Within r2SCAN on r2SCAN+rVV10 geometries, the reaction Si-CH3 + HF → Si-F + CH4 of one molecule with one Si-CH3 bond in non-crystalline SiCN hydrogenated to 39 at.% H (cell formula Si36N22C28H54) (at one 1.86 Å bond picked as typical, with the attacked Si bonded to 3 N and 1 C, and the leaving C to 3 H and 1 Si at angles of 109°, 112° and 113° to the bond) (remark: the same calculation in r2SCAN+rVV10 missed its lab check on reaction energies; the glass is a bond-switching model) is found to have a reaction energy (from the free gas and the empty glass, with the by-product removed to the gas, negative if favourable) of -1.80 eV.
Within RPBE//rev-vdW-DF2, decomposition of surface-bound Ir(cyclo-CCHCHCHCH)(CO)2 to adsorbed Ir(CO)2 and adsorbed cyclo-CCHCHCHCH on iridium (211) (remark: this method puts whole depositions too far uphill) is found to have a reaction energy (each species adsorbed separately) of 0.27 eV.
Within optB88-vdW//rev-vdW-DF2, the reaction MoCp2Cl2* + H* → MoCp2Cl* + HCl* on Mo(110) (remark: this method puts whole depositions too far uphill) is found to have a reaction energy (each species adsorbed separately) of -0.63 eV.
The reaction SiHCl(g) → SiHCl* (addition to dangling bonds; the Si atom bridges the two sites) at the two atoms of one dimer (bare Ge and bare Ge) on otherwise hydrogen-covered silicon (001)-(2×1) surface (2.36 nm² cell) was studied in rev-vdW-DF2//r2SCAN+rVV10 (remark: not checked against measurements; other bonds change too), where its reaction energy (from the separated reactants to the product) equals -1.78 eV.
Within rev-vdW-DF2//r2SCAN+rVV10, the reaction RuCpEt(CO)2 → Ru(C5H5)(CO)2* + Et* (RuCpEt(CO)2 = dicarbonyl(cyclopentadienyl)(ethyl)ruthenium) on m-ZrO2(-111) hydroxylated with 4.5 bridging OH nm⁻² (1.33 nm² cell) (remark: not checked against measurements) is found to have a reaction energy (from the separated reactants to the adsorbed products) of 0.52 eV.
Within optB88-vdW//rev-vdW-DF2, the elementary step AlHF* + * → AlH* + F* on W(110) (remark: this method puts whole depositions too far uphill) is found to have a reaction energy (each species adsorbed separately) of 1.00 eV.
the reaction CNH* → NH* + C* on Al-terminated Al3Ta(110) was studied in rev-vdW-DF2 (remark: not checked against measurements), where its reaction energy (each species adsorbed separately) equals -0.64 eV.
Within rev-vdW-DF2//r2SCAN+rVV10, the reaction N-H* + HfI4 → N-HfI3* + HI at a full inhibitor layer of butanal (bound by butanal → C4H8O*; 0.9 per nm²) on amorphous Si3N4 with 4.3 NH2 and 4.3 NH per nm² (1.16 nm² cell) (remark: not checked against measurements; its edge-sharing tetrahedra may be unusually reactive; one patch of a glass that a learned potential made; other bonds change too; the slab has a lower form) is found to have a reaction energy (from the separated reactants to the adsorbed products) of -1.64 eV and a reaction energy (from the separated reactants to the separated products) of -0.77 eV.
the reaction AlH(N(CH3)2)2* → AlH(N(CH3)2)* + N(CH3)2* on Al/Ni-terminated NiAl(110) was studied in r2SCAN+rVV10//rev-vdW-DF2 (remark: this method puts whole depositions too far uphill), where its reaction energy (each species adsorbed separately) equals 0.90 eV.
the reaction Hdmpd* → dmpd* + H* on Ru(0001) (Hdmpd: 2,4-dimethyl-1,3-pentadiene, dmpd: 2,4-dimethylpentadienyl) was studied in RPBE//rev-vdW-DF2 (remark: not checked against measurements), where its reaction energy (each species adsorbed separately) equals -0.37 eV.
the surface reaction Al(acac)(CH3)(ads) → Al(CH3)(ads) + acac(ads) on RhAl(110) with Al/Rh termination (acac: acetylacetonate) was studied in rev-vdW-DF2 (remark: this method puts whole depositions too far uphill), where its reaction energy (each species adsorbed separately) equals 0.87 eV.
The reaction NH2* + H* → NH* + H2(g) (elimination from an adsorbed fragment; the group's H leaves with the other site's H, and its N atom bonds to that site) at two bonded surface atoms (Ga-NH2 and N-H) on GaN (10-10) surface, otherwise clean (1.32 nm² cell) was studied in ωB97M-V//r2SCAN+rVV10 (remark: not checked against measurements), where its reaction energy (to the separated products) equals 3.99 eV.
The reaction O-[C4H12NSi]* + MoCp2H2 → O-MoH(C5H5)2* + [C4H12NSi]H (MoCp2H2 = bis(cyclopentadienyl)dihydridomolybdenum) at a full inhibitor layer of bis(dimethylamino)dimethylsilane (bound by SiMe2(NMe2)2 + H* → SiC4H12N* + C2H7N; 1.8 per nm²) on a-Al2O3 (7.2 OH/nm²) (1.11 nm² cell) was studied in ωB97M-V//r2SCAN+rVV10 (remark: not checked against measurements; one patch of a glass that a learned potential made; the separated products may be too high; the slab has a lower form), where its reaction energy (from the separated reactants to the separated products) equals 2.12 eV.
The reaction Hhfac → hfac* + H* (by O-H scission, with the H going to the surface's N; Hhfac = hexafluoroacetylacetone (enol)) on bare TiN(100) (1.16 nm² cell) was studied in rev-vdW-DF2//r2SCAN+rVV10 (remark: not checked against measurements), where its reaction energy (from the separated reactants to the adsorbed products) equals -2.24 eV.
Within rev-vdW-DF2, the elementary step CH3CH(CH2)NCHCNC(CH2)CH2* + * → CH3CH(CH)NCHCNC(CH2)CH2* + H* on Ni(111) (remark: not checked against measurements) is found to have a reaction energy (each species adsorbed separately) of -0.18 eV.
Within RPBE//rev-vdW-DF2, the reaction chain-C6* → CCCCC* + C* on Si-terminated PtSi(011) (axes b < a < c) (chain-C6: a chain of bare carbon atoms) (remark: not checked against measurements) is found to have a reaction energy (each species adsorbed separately) of 1.93 eV.
Within optB88-vdW//rev-vdW-DF2, the reaction Ta((CH3)3CN)(N(CH3)2)3* → Ta(N(CH3)2)3* + (CH3)3CN* on Si-terminated TaSi2(10-12) (remark: this method puts whole depositions too far uphill) is found to have a reaction energy (each species adsorbed separately) of -1.23 eV.
the reaction MoO2(NH3)Cl* → MoO2(NH3)* + Cl* on Mo/N-terminated β-Mo2N(001) was studied in rev-vdW-DF2 (remark: this method puts whole depositions too far uphill), where its reaction energy (each species adsorbed separately) equals -0.29 eV.
SiH2N(CH3)2* → N(CH3)2* + SiH2* on Si-terminated NbSi2(10-12) was studied in optB88-vdW//rev-vdW-DF2 (remark: not checked against measurements), where its reaction energy (each species adsorbed separately) equals -0.09 eV.
Within RPBE//rev-vdW-DF2, the loss of one F atom from adsorbed SiH2F to the Ni/Si-terminated NiSi(111) surface, leaving SiH2* and F* (remark: not checked against measurements) is found to have a reaction energy (each species adsorbed separately) of -0.46 eV.
Within r2SCAN+rVV10//rev-vdW-DF2, *CH3Cl → *CH3 + *Cl on Mo3Si(110) (Si-terminated) (remark: not checked against measurements) is found to have a reaction energy (each species adsorbed separately) of -1.27 eV.
Within optB88-vdW//rev-vdW-DF2, the elementary step SiF2I* + * → SiF2* + I* on C54-TiSi2(111) with Si termination (remark: not checked against measurements) is found to have a reaction energy (each species adsorbed separately) of -0.05 eV.
Within r2SCAN+rVV10//rev-vdW-DF2, cleavage of hydrogen from surface-bound CH3NH, with CH2NH and H both staying adsorbed, on tetragonal WSi2(112) terminated by silicon (remark: not checked against measurements) is found to have a reaction energy (each species adsorbed separately) of 0.12 eV.
Within rev-vdW-DF2, the reaction cyclo[C(CHCH)CHCHCHCH]* → cyclo[C(CHCH)CCHCHCH]* + H* on Rh(211) (remark: not checked against measurements) is found to have a reaction energy (each species adsorbed separately) of -0.11 eV.